β-gallium(III) oxide, substitutional C on the O site (C_O), charge +4, on the O site with 3 Ga at 1.84 to 1.94 Å
functional: r²SCAN
remark: such values missed their lab check, which had only other elements
initial-state Ga 2p core-level binding energy shift relative to the pristine crystal for an atom 1.3 Å from the defect center: 2.27 eV
initial-state Ga 2p core-level binding energy shift relative to the pristine crystal for an atom 1.9 Å from the defect center: 1.54 eV
initial-state Ga 2p core-level binding-energy shift relative to the perfect crystal (single atom 3.6 Å from the defect center, lower value of the 2 inequivalent sites at that distance): 1.56 eV
initial-state Ga 2p core-level binding energy shift relative to the pristine crystal for an atom 3.6 Å from the defect center (higher value of 2 inequivalent site types at that distance): 1.87 eV
initial-state Ga 2p core-level binding energy shift relative to the pristine crystal for an atom 3.8 Å from the defect center: 1.60 eV

gallium arsenide, As vacancy (V_As), charge +1
functional: r²SCAN
remark: such values missed their lab check, which had only other elements; one k-point can split like atoms by about 0.3 eV
initial-state Ga 2p core-level binding-energy shift relative to the perfect crystal, averaged over 2 atoms 2.0 Å from the defect center: 0.63 eV
initial-state Ga 2p core-level binding energy shift relative to the pristine crystal for an atom 2.8 Å from the defect center: 0.83 eV
initial-state Ga 2p core-level binding energy shift relative to the pristine crystal for an atom 2.9 Å from the defect center: 0.89 eV

wurtzite GaN (space group P63mc), As on N's site next to interstitial Ga, charge +3
functional: r²SCAN
remark: such values missed their lab check, which had only other elements
initial-state Ga 2p core-level binding-energy shift relative to the perfect crystal, averaged over 2 atoms 3.6 Å from the defect center: 1.54 eV